Task: estimate the DFT (PBE) result for hexagonal RhCo3 (space group No. 187).
Answer: near-Fermi-level density of states (DOS, window half-width ≈ 0.2 eV) 1.030 states/eV per atom, average Fermi velocity 3.178 10⁵ m/s, spin polarization ratio near the Fermi energy -43.45 %, maximum local spin moment 1.782 Bohr magnetons, direction-averaged Drude plasma frequency 5.939 eV and intraband plasma energy for polarisation parallel to the basal plane 6.226 eV